Computed values

PBEsol on HSE06 geometries run on c-Si, nitrogen–germanium complex (NSi–GeSi), charge 0, spin 1/2, about C3v symmetry, nucleus: Si with 4 Si at 2.35 to 2.36 Å, 5.86 Å from the atom with the most spin, mean of 3 alike (remark: sensitive to the k-mesh) finished: net spin on the atom (in its Voronoi cell) = 0.018 electrons
DD-PBE0 on HSE06 geometries run on monoclinic HfO2 in P21/c, F on O's site next to a vacancy of O, charge -2, spin 1/2, on the O site with 4 Hf at a mean 2.20 Å and the O site with 3 Hf at a mean 2.08 Å, about C1 symmetry, nucleus: Hf with 6 O at 2.06 to 2.32 Å, with the most spin finished: net spin on the atom (in its Voronoi cell) = 0.220 electrons
r2SCAN on HSE06 geometries run on zinc-blende GaAs, vacant gallium site (VGa), charge 0, spin 3/2, about C3v symmetry, nucleus: Ga with 4 As at 2.45 to 2.47 Å, 4.63 Å from the atom with the most spin, mean of 6 alike finished: net spin on the atom (in its Voronoi cell) = 0.021 electrons
DD-PBE0 on HSE06 geometries run on 4H-SiC, hydrogen–vacancy complex (H_i–Va_Si), 4H polytype, charge -2, spin 1/2, on the quasi-cubic site of Si, about C1 symmetry, nucleus: Si with 4 C at 1.83 to 1.90 Å, 1.83 Å from the atom with the most spin, the higher in isotropic coupling's size of 2 such finished: net spin on the atom (in its Voronoi cell) = 0.005 electrons
r2SCAN on HSE06 geometries run on HfZrO4 in Pc, vacancy of Zr, polar orthorhombic phase, Hf and Zr in alternate (001) planes, charge -1, spin 1/2, about C1 symmetry, nucleus: Hf with 7 O at 2.02 to 2.24 Å, 4.57 Å from the atom with the most spin (remark: the state is in doubt) finished: net spin on the atom (in its Voronoi cell) = 0.001 electrons
PBEsol on HSE06 geometries run on wurtzite GaN in P63mc, interstitial Ni, charge +2, spin 1, about C3v symmetry, nucleus: Ga with 4 N at 1.91 to 2.01 Å and 1 Ni at 2.63 Å, 2.63 Å from the atom with the most spin, mean of 3 alike finished: net spin on the atom (in its Voronoi cell) = -0.002 electrons
PBEsol on HSE06 geometries run on zinc-blende SiGe in F-43m, B on Si's site next to a vacancy of Si, an ordered alloy, charge 0, spin 1/2, about Cs symmetry, nucleus: Si with 4 Ge at 2.41 Å, 6.1 Å from the atom with the most spin finished: net spin on the atom (in its Voronoi cell) = 0.014 electrons
DD-PBE0 on HSE06 geometries run on alpha-quartz SiO2, germanium–fluorine complex (GeSi–FO), charge 0, spin 1/2, about C1 symmetry, nucleus: Si with 4 O at 1.60 to 1.61 Å, 3.17 Å from the atom with the most spin finished: net spin on the atom (in its Voronoi cell) = 0.005 electrons
r2SCAN on HSE06 geometries run on α-Al2O3 in R-3c, Fe on Al's site, charge -1, spin 2, about C1 symmetry, nucleus: Fe with 6 O at 1.95 to 2.16 Å, part of the defect and with the most spin finished: net spin on the atom (in its Voronoi cell) = 3.609 electrons
r2SCAN on HSE06 geometries run on beta-Si3N4, substitutional titanium impurity at the silicon site (TiSi), charge -2, spin 1, about Cs symmetry, nucleus: Si with 4 N at 1.63 to 1.76 Å, 3.0 Å from the atom with the most spin, mean of 2 alike finished: net spin on the atom (in its Voronoi cell) = 0.017 electrons
DD-PBE0 on HSE06 geometries run on monoclinic ZrO2, interstitial zirconium (Zr_i), charge -1, spin 1/2, about C1 symmetry, nucleus: Zr with 7 O at 2.04 to 2.29 Å, 3.37 Å from the atom with the most spin finished: net spin on the atom (in its Voronoi cell) = 0.011 electrons
PBEsol on HSE06 geometries run on 3C-GaP, vacant gallium site (VGa), charge -1, spin 1, about C3v symmetry, nucleus: Ga with 4 P at 2.36 to 2.37 Å, 4.61 Å from the atom with the most spin, mean of 3 alike finished: net spin on the atom (in its Voronoi cell) = 0.000 electrons
PBEsol on HSE06 geometries run on Si2N2O in Cmc2_1, vacancy–oxygen complex (VSi–ON), charge -2, spin 1/2, about C1 symmetry, nucleus: Si with 2 O at 1.65 to 1.67 Å and 2 N at 1.66 to 1.75 Å, part of the defect, 1.66 Å from the atom with the most spin finished: net spin on the atom (in its Voronoi cell) = 0.011 electrons